First-principles data

Compound & Symmetry & System & Functional & Remark & Result \\
\hline
(11-20)-oriented Fe$_6$Co surface & #148 & thickness t = 5.2 Å & r²SCAN & doubtful: it includes the strain energy of another functional's geometry & specific surface energy 2.8 J m-2 \\
Ba$_3$Ta$_2$TiO$_9$ & #164 & - & PBEsol & - & density of states within about 0.4 eV of the Fermi energy 0.231 states/eV per atom \\